DFT results

r²SCAN gives a neutral Rh vacancy in RhHg2 in P4/mmm (24-atom cell) a density of states N(E) averaged over approximately EF ± 0.4 eV of 0.384 states/eV per atom. r²SCAN predicts that a neutral Ru-on-Ti antisite (8-fold site) in Ti3TaRu2 in P4/mmm (24-atom cell) has a density of states N(E) averaged over approximately EF ± 0.4 eV of 0.815 states/eV per atom. r²SCAN predicts that a Cr(Au) center in cubic Au3Cu in Pm-3m, #221 (substituted fraction x = 1/24) has a density of states N(E) averaged over approximately EF ± 0.4 eV of 0.286 states/eV per atom, a spin polarisation in the vicinity of the Fermi level of -0.65 %, a total magnetization of the cell of 4.097 μ_B and a largest local magnetic moment (spin contribution) of 3.820 μ_B. r2SCAN+rVV10 predicts that Bi substituting for Te (site 3 of 4) in TaMo3S4Te4 in Pm (1 in 8) has a density of states N(E) averaged over approximately EF ± 0.4 eV of 0.272 states/eV per atom.